PbCdSeTe (space group R3m) (in the PbHgSeTe lattice) was studied in HSE06@PBE, where its calculated minimum direct band gap equals 1.390 eV.
Within HSEsol, CuGaI4 (space group I-4) (+1.5% biaxial strain in the (001) plane) is found to have a calculated minimum direct band gap of 2.906 eV.